Compound	Space group	Case	Functional	Remark	Activation energy for Ti-vacancy-mediated diffusion at equilibrium under Ti-rich conditions, referenced to the most stable site [eV]	Q (V_Ti mechanism, equilibrium, N-rich, from the most stable site) [eV]
tetragonal Ti2N	P42/mnm, No. 136	Na solute, element-rich limits at μ_i = μ_i(pure element) or where a vacancy formation energy reaches zero, other compounds neglected	PBEsol on r2SCAN geometries	the same calculation in r2SCAN missed its lab check	6.11	3.90